Calculated properties

ReSi18N30H11 in P1 by r²SCAN => bulk modulus 103 GPa
V3CoNi2Si3 in Amm2 by GGA-PBEsol => volume 11.8 Å³/atom
PtAgC in P-3 by r²SCAN => density 13.62 g/cm³, energy above competing phases 204 meV/atom, cohesive energy 5.24 eV/atom, states at Fermi level 0.29 per eV per atom
Cu2MnIn2V4O16 in C2/m by r2SCAN+U => volume 12.1 Å³/atom
K2Pt3TiCl12 (01-2) surface in P-1 by r²SCAN => surface energy 0.06 J/m2
Mo3BN5 in Pbam by r²SCAN => density 6.91 g/cm³, energy above competing phases 215 meV/atom, cohesive energy 5.75 eV/atom, states at Fermi level 0.29 per eV per atom
CuSc2TaN4 in P-3m1 by r²SCAN => density 6.56 g/cm³, energy above competing phases 292 meV/atom, cohesive energy 6.11 eV/atom, states at Fermi level 0.33 per eV per atom
CrFe3Ru4 in P4/mmm by r²SCAN => net magnetic moment 0.00 μB/atom
BaVO3 in P63/mmc, double counting: following, bands: pbesol, kelvin: 600 by PBEsol+DMFT at 600 K => magnetic ions' share of the states at the poorer edge of the gap by DMFT, taken as 0 if there is no gap or a wide band sets it 0.00 %
ZrTa2O7 in Ima2 by r2SCAN+rVV10 => net magnetic moment 0.00 μB/atom
Be13C5N2 in P-3m1 by r²SCAN => shear modulus 90 GPa, Young's modulus 235 GPa
LaTbMgAl in F-43m by r²SCAN (remark: 4f moments left out) => net magnetic moment 0.00 μB/atom
Mn3B in I-4 by r²SCAN (remark: the magnetic order is undecided) => largest atomic moment 2.87 μB, magnetisation 0.00 T, size of the spin polarisation at Fermi level 0.00 %
SrGe4 in P21/m by G₀W₀@HSE06 with spin-orbit coupling => inversion energy by G0W0 (negative if inverted) 0.94 eV, margin of the class by G0W0 0.94 eV, lasting inversion energy by G0W0 0.94 eV
MgSb2SiTe6 in P-1, no spin by r2SCAN+rVV10 => volume 33.3 Å³/atom
TiV3B8 in P6/mmm by r²SCAN => formation energy -0.85 eV/atom